Computed values

When Hg incorporated on the Al sublattice (next to 3 Al and 3 Mg) in Al₂Mg₂Ba (Cm, monoclinic) (on 1 of 12 sublattice sites) is calculated with PBE, the cell parameter a is 13.59 angstrom, the b-axis lattice constant is 4.521 angstrom, the c-axis length is 10.27 angstrom, the average bond length at the dopant site (6 nearest neighbors) is 2.908 angstrom and the ΔV_atom/V_atom is 0.450 %.

When Pb₃SnO₄ (I4mm, tetragonal) is calculated with rVV10, the cell parameter a is 5.693 angstrom, the c-axis length is 9.994 angstrom, the ρ is 8.247 g cm⁻³, the average distance from each atom to its closest neighbor is 2.288 angstrom and the average interlayer distance d is 4.997 angstrom.

When Al incorporated on the Si sublattice in TiSiO₄ (F4̄3m, cubic) (on 1 of 4 sublattice sites) is calculated with PBEsol, the cell parameter a is 7.981 angstrom, the average bond length at the dopant site (4 nearest neighbors) is 1.748 angstrom and the ΔV_atom/V_atom is 2.805 %.

When In substituting for La in LaLuF6 (P2/m) (1 in 4) is calculated with r2SCAN, the cell parameter a is 4.391 angstrom, the b-axis lattice constant is 3.925 angstrom, the c-axis length is 7.091 angstrom, the average bond length at the dopant site (8 nearest neighbors) is 2.306 angstrom and the ΔV_atom/V_atom is -3.200 %.

When Sn incorporated on the In sublattice (site 2 of 2) in In₅BN₆ (P31m, trigonal) (on 1 of 15 sublattice sites) is calculated with LDA, the cell parameter a is 5.800 angstrom, the c-axis length is 5.396 angstrom, the average bond length at the dopant site (4 nearest neighbors) is 2.156 angstrom and the ΔV_atom/V_atom is 0.483 %.

When Bi incorporated on the Se sublattice (site 5 of 5) in Zn₃Hg₃Se₅Te (P3m1, trigonal) (Bi doping level: 6.67%) is calculated with r2SCAN, the cell parameter a is 4.196 angstrom, the c-axis length is 21.35 angstrom, the average bond length at the dopant site (4 nearest neighbors) is 2.837 angstrom and the ΔV_atom/V_atom is 0.457 %.

We ran PBEsol on PtMnSb (F4̄3m, cubic) and found that its cell parameter a is 6.141 angstrom. In experiments on it, a = 6.201 Å (C1_b half-Heusler, 298 K).

When Pt substituting for Pd (site 4 of 4) in Ba2Pd7Hg3O14 (C2/m) (1 in 7) is calculated with PBE, the cell parameter a is 10.79 angstrom, the b-axis lattice constant is 6.493 angstrom, the c-axis length is 10.94 angstrom, the average bond length at the dopant site (4 nearest neighbors) is 1.992 angstrom and the ΔV_atom/V_atom is 0.691 %.